rock-salt MgSe / perturbation theory for the dielectric response (r2SCAN) / clamped-ion dielectric constant ε∞ for polaron modeling: 5.76
rhombohedral ordered PbTe0.5Se0.5 (R-3m, No. 166) / r2SCAN meta-GGA / high-frequency dielectric constant ε∞: 20.36
KScTe2 (P3m1) / r2SCAN, of the electrons alone, at long wavelengths / birefringence δ: 0.634 / RI: 2.546
orthorhombic RbSn2F5 (Imm2, No. 44) / r2SCAN meta-GGA / high-frequency dielectric constant ε∞ (r2SCAN): 3.18
hexagonal CsHgSb (P63/mmc, No. 194) / HSE06 with spin-orbit coupling / Eg (HSE06+SOC): 0.38 eV
rhombohedral Ta2CuBe3 (R-3m, No. 166) / r2SCAN meta-GGA / formation energy from the elements: -0.16 eV/atom
orthorhombic Li4Sr3Ge2As2 (Immm, No. 71) / r2SCAN+rVV10 / volume: 22.1 Å^3/atom
orthorhombic ZnGa2Se4 (Pmm2, No. 25) / r2SCAN meta-GGA / electron effective mass m*: 0.16 m_0